According to RPBE ΔSCF on r2SCAN+rVV10 geometries, a Ta atom (in Cl3Ta; bonded to 3 Cl, and to 3 N of the surface) of the adsorbed product of the step N-TaCl4* + H → N-TaCl3* + HCl (earlier: TaCl5 binds at N-H and loses Cl as HCl) on θ-TaN(0001), with a full layer of NH in the places of the next N (coverage = 1.12/nm2) (remark: not checked against measurements; an idealized termination; the program warned about the relaxation's electronic state; the slab is probably too thin, so it may be 0.4 eV off; the product may have lower forms; less sure for a transition metal in a compound) has a work-function-corrected Ta 4f7/2 binding energy shift vs. Ta with 5 bonded Cl neighbours in TaCl5 vapour (Φ of the adsorbate-free surface added) of -6.38 eV.